At the GGA-PBEsol level, the LiTlGe (10-10) surface [P63mc] (3.9 Å film) shows a D(E) averaged from about 0.2 eV below to about 0.2 eV above EF of 0.546 states/eV per atom.
According to GGA-PBEsol, an atomically thin sheet of BiGaS3 has an ionization potential of 6.07 eV.
At the rigid-ion Morse (force field) level, Mg3ZnSn2O8 [Pm] shows an atomic volume of 11.1 A^3/atom.
At the GGA-PBE level, IrCoSi2 [P21] shows a lowest q = 0 optical phonon frequency ν_opt (minus sign if imaginary) of 104.3 1/cm.
According to GGA-PBEsol, a slab model of the (111) surface of NiSi2 (about 9 Å thick, with Cu for the outermost Si) has a work function of 4.33 eV.
At the GGA-PBEsol level, a neutral vanadium vacancy in Li2VO2 [C2/m] (30-atom cell) shows a M_tot per cell of 3 μB and a largest on-site spin moment of 2.326 μB.
According to GGA-PBE, TaNbRu2 [P4/mmm] has a D(E) averaged from about 0.2 eV below to about 0.2 eV above EF of 0.898 states/eV per atom, a VRH shear modulus G of 83.74 GPa, a Hill Young's modulus EH of 224.5 GPa, a single-crystal elastic constant C11 of 401.0 GPa, a single-crystal elastic constant C12 of 135.4 GPa and a single-crystal elastic constant C13 of 173.2 GPa.
At the LAK level, LaSi [Cmcm] shows a D(E) averaged from about 0.4 eV below to about 0.4 eV above EF of 0.638 states/eV per atom.